cubic Al1 Co7 [Fm-3m], +1.6% isotropic strain within the (001) plane / r2SCAN / mean atomic volume: 11.2 Å3/atom
In8AlGaAs10 [Cm] / PBEsol / mean atomic volume: 27.1 Å3/atom
trigonal Cu2 Pb1 Sb2 Sr1 [P-3m1] / HSE06 / mean atomic volume: 25.6 Å3/atom
trigonal Ga1 Si1 Ta4 V6 [P-3m1] / r2SCAN / mean atomic volume: 14.8 Å3/atom
hexagonal Bi2 Ca1 Tl2 [P63/mmc] / r2SCAN / mean atomic volume: 36.6 Å3/atom
orthorhombic Al1 S1 Zr3 [Cmcm] / LDA / mean atomic volume: 19.1 Å3/atom
rhombohedral Ba4 O3 [R-3m], under 2 GPa / MACE-MPA-0 (machine-learned potential) / mean atomic volume: 26.0 Å3/atom
monoclinic As2 Br2 Se1 Te1 [Cm] / rVV10 / mean atomic volume: 28.5 Å3/atom